DFT results

Mn3(PO4)2 in P21/c; r2SCAN+U and HSE06; frequency of the most intense IR-active phonon: 1012 1/cm; infrared intensity I_IR of the strongest IR-active phonon: 1725 km/mol; total infrared absorption intensity: 8550 km/mol; highest polar LO phonon frequency: 1128 1/cm
AgSiF5 in C2/c; DFT (r2SCAN); frequency of the most intense IR-active phonon: 284 1/cm; infrared intensity I_IR of the strongest IR-active phonon: 714 km/mol; total infrared absorption intensity: 2346 km/mol; highest polar LO phonon frequency: 891 1/cm
FeNbF6 in P-1, #2; r2SCAN+U and HSE06; frequency of the most intense IR-active phonon: 534 1/cm; infrared intensity I_IR of the strongest IR-active phonon: 813 km/mol; total infrared absorption intensity: 2945 km/mol; highest polar LO phonon frequency: 670 1/cm
Rb2NiF4 in I4/mmm; r2SCAN+U and HSE06; frequency of the most intense IR-active phonon: 243 1/cm; infrared intensity I_IR of the strongest IR-active phonon: 349 km/mol; total infrared absorption intensity: 1191 km/mol; highest polar LO phonon frequency: 450 1/cm
Sr2CuO2F in R-3m; DFT (r2SCAN); frequency of the most intense IR-active phonon: 375 1/cm; infrared intensity I_IR of the strongest IR-active phonon: 811 km/mol; total infrared absorption intensity: 1913 km/mol; highest polar LO phonon frequency: 694 1/cm
Rb2PdH4 in P4_2/mnm, #136; DFT (r2SCAN); frequency of the most intense IR-active phonon: 1520 1/cm; infrared intensity I_IR of the strongest IR-active phonon: 1697 km/mol; total infrared absorption intensity: 3883 km/mol; highest polar LO phonon frequency: 1588 1/cm
Cs3(NH3)4F3 in I-43d, #220; DFT (r2SCAN); frequency of the most intense IR-active phonon: 3389 1/cm; infrared intensity I_IR of the strongest IR-active phonon: 2382 km/mol; total infrared absorption intensity: 7038 km/mol; highest polar LO phonon frequency: 3404 1/cm
Cu4HfS4 in I-42m, #121; DFT (r2SCAN); frequency of the most intense IR-active phonon: 405 1/cm; infrared intensity I_IR of the strongest IR-active phonon: 472 km/mol; total infrared absorption intensity: 945 km/mol; highest polar LO phonon frequency: 418 1/cm
Ba2AsF7 in C2/c, #15; DFT (r2SCAN); frequency of the most intense IR-active phonon: 278 1/cm; infrared intensity I_IR of the strongest IR-active phonon: 539 km/mol; total infrared absorption intensity: 2961 km/mol; highest polar LO phonon frequency: 594 1/cm
KNa3WO5 in C2/m, #12; DFT (r2SCAN); frequency of the most intense IR-active phonon: 581 1/cm; infrared intensity I_IR of the strongest IR-active phonon: 980 km/mol; total infrared absorption intensity: 4491 km/mol; highest polar LO phonon frequency: 858 1/cm
GdCrTeO6 in P-31c, #163; r2SCAN+U and HSE06; frequency of the most intense IR-active phonon: 468 1/cm; infrared intensity I_IR of the strongest IR-active phonon: 2364 km/mol; total infrared absorption intensity: 6757 km/mol; highest polar LO phonon frequency: 744 1/cm
SrMg5Sb4 in P-3m1, #164; r2SCAN+rVV10 and r2SCAN; frequency of the most intense IR-active phonon: 225 1/cm; infrared intensity I_IR of the strongest IR-active phonon: 1379 km/mol; total infrared absorption intensity: 3686 km/mol; highest polar LO phonon frequency: 263 1/cm
KNiAl2(PO4)3·2H2O in C2/c, #15; r2SCAN+U and HSE06; frequency of the most intense IR-active phonon: 3549 1/cm; infrared intensity I_IR of the strongest IR-active phonon: 1962 km/mol; total infrared absorption intensity: 18168 km/mol; highest polar LO phonon frequency: 3572 1/cm
NH4MnAs3S6 in R3, #146; r2SCAN and PBEsol+U; frequency of the most intense IR-active phonon: 3247 1/cm; infrared intensity I_IR of the strongest IR-active phonon: 3990 km/mol; total infrared absorption intensity: 8695 km/mol; highest polar LO phonon frequency: 3395 1/cm
Ba2MnSnO6 in Fm-3m, #225; r2SCAN+U and HSE06; frequency of the most intense IR-active phonon: 513 1/cm; infrared intensity I_IR of the strongest IR-active phonon: 5057 km/mol; total infrared absorption intensity: 12064 km/mol; highest polar LO phonon frequency: 685 1/cm
HfMo2O8 in P-31c; r2SCAN+rVV10 and r2SCAN; frequency of the most intense IR-active phonon: 767 1/cm; infrared intensity I_IR of the strongest IR-active phonon: 7708 km/mol; total infrared absorption intensity: 13863 km/mol; highest polar LO phonon frequency: 1028 1/cm
Mg3Cr2O8 in C222_1, #20; r2SCAN+U and HSE06; frequency of the most intense IR-active phonon: 748 1/cm; infrared intensity I_IR of the strongest IR-active phonon: 2194 km/mol; total infrared absorption intensity: 11688 km/mol; highest polar LO phonon frequency: 953 1/cm
ZnGaPS in R3m, #160; DFT (r2SCAN); frequency of the most intense IR-active phonon: 375 1/cm; infrared intensity I_IR of the strongest IR-active phonon: 426 km/mol; total infrared absorption intensity: 1240 km/mol; highest polar LO phonon frequency: 403 1/cm
pyrochlore thulium stannate; DFT (r2SCAN); frequency of the most intense IR-active phonon: 343 1/cm; infrared intensity I_IR of the strongest IR-active phonon: 3829 km/mol; total infrared absorption intensity: 8032 km/mol; highest polar LO phonon frequency: 711 1/cm
Bi2Se3 (bismuth selenide) in P-3m1, #164; r2SCAN+rVV10 and r2SCAN; frequency of the most intense IR-active phonon: 80 1/cm; infrared intensity I_IR of the strongest IR-active phonon: 1931 km/mol; total infrared absorption intensity: 2187 km/mol; highest polar LO phonon frequency: 182 1/cm
Sr3ZnPdO6 in R-3c; DFT (r2SCAN); frequency of the most intense IR-active phonon: 568 1/cm; infrared intensity I_IR of the strongest IR-active phonon: 1439 km/mol; total infrared absorption intensity: 6300 km/mol; highest polar LO phonon frequency: 640 1/cm
Cd(H2PO4)2·2H2O in P21/c; r2SCAN+rVV10 and r2SCAN; frequency of the most intense IR-active phonon: 2972 1/cm; infrared intensity I_IR of the strongest IR-active phonon: 5954 km/mol; total infrared absorption intensity: 28955 km/mol; highest polar LO phonon frequency: 3393 1/cm
PbIn2S4 in Pnma, #62; DFT (r2SCAN); frequency of the most intense IR-active phonon: 127 1/cm; infrared intensity I_IR of the strongest IR-active phonon: 650 km/mol; total infrared absorption intensity: 4514 km/mol; highest polar LO phonon frequency: 322 1/cm
CuMnVO4 in Cmcm; r2SCAN+U and HSE06; frequency of the most intense IR-active phonon: 796 1/cm; infrared intensity I_IR of the strongest IR-active phonon: 1378 km/mol; total infrared absorption intensity: 4948 km/mol; highest polar LO phonon frequency: 885 1/cm